{"compound": "Al5P2AsSb2", "space_group": "I-4m2", "method": "DFT-PBEsol", "Θ_D (elastic) [K]": 365.2}